We ran r²SCAN on hexagonal SrAl<sub>12</sub>O<sub>19</sub> [P6<sub>3</sub>mc] and found that its n<sub>o</sub> is 1.757 and its refractive index for polarisation parallel to the c-axis is 1.751. In experiments on SrAl12O19 (P63/mmc), the refractive index is 1.702 (at 589 nm, in the basal plane) and the refractive index is 1.694 (at 589 nm, along c).
We ran r²SCAN and r²SCAN+rVV10 on bulk Janus 2H-MoSeS and found that its n<sub>o</sub> is 3.930 and its refractive index for polarisation parallel to the c-axis is 2.522.
We ran r²SCAN on orthorhombic PbZrO<sub>3</sub> [Amm2] and found that its refractive index n<sub>a</sub> (E ∥ a) is 2.377, its refractive index for light polarized along the b axis is 2.355 and its refractive index for polarisation parallel to the c-axis is 2.293. In experiments on PbZrO3 (Pbam), the refractive index is 2.16 (at 589 nm, least principal value) and the refractive index is 2.2 (at 589 nm, greatest principal value).
We ran r²SCAN on Ca2LaSbO6 [Pc] and found that its n for E ∥ (θ = 11° from z, φ = 180° from x) is 1.934, its refractive index for light polarized along the b axis is 1.956 and its n for E ∥ (θ = 79° from z, φ = 0° from x) is 1.962.
When RbOH·H2O [Cmc21] is calculated with r²SCAN, the refractive index n<sub>a</sub> (E ∥ a) is 1.554, the refractive index for light polarized along the b axis is 1.508 and the refractive index for polarisation parallel to the c-axis is 1.498.
When Sr2LaTaN4 [Pmn21] is calculated with r²SCAN, the refractive index n<sub>a</sub> (E ∥ a) is 2.361, the refractive index for light polarized along the b axis is 2.228 and the refractive index for polarisation parallel to the c-axis is 2.331.
We ran r²SCAN on orthorhombic MoP<sub>2</sub>O<sub>8</sub> [P2<sub>1</sub>2<sub>1</sub>2] and found that its refractive index n<sub>a</sub> (E ∥ a) is 1.712, its refractive index for light polarized along the b axis is 1.771 and its refractive index for polarisation parallel to the c-axis is 1.686.
We ran r²SCAN on GaAl3N4 [Pmn21] and found that its refractive index n<sub>a</sub> (E ∥ a) is 2.103, its refractive index for light polarized along the b axis is 2.100 and its refractive index for polarisation parallel to the c-axis is 2.142.
When monoclinic Rb<sub>3</sub>VO(CO<sub>3</sub>)(O<sub>2</sub>)<sub>2</sub> [Cm] is calculated with r²SCAN, the n for E ∥ (θ = 49° from z, φ = 180° from x) is 1.585, the refractive index for light polarized along the b axis is 1.595 and the n for E ∥ (θ = 41° from z, φ = 0° from x) is 1.608.
When triclinic Ge<sub>3</sub>Si<sub>13</sub> [P1] is calculated with r²SCAN, the n for E ∥ (θ = 77° from z, φ = 165° from x) is 3.494, the n for E ∥ (θ = 39° from z, φ = 58° from x) is 3.494 and the n for E ∥ (θ = 54° from z, φ = −96° from x) is 3.495.
When Ca4Al6WO16 [I-4] is calculated with r²SCAN, the n<sub>o</sub> is 1.621 and the refractive index for polarisation parallel to the c-axis is 1.623.
When tetragonal GaAlSb<sub>2</sub> [P-4m2] is calculated with r²SCAN and r²SCAN+rVV10, the n<sub>o</sub> is 3.518 and the refractive index for polarisation parallel to the c-axis is 3.515.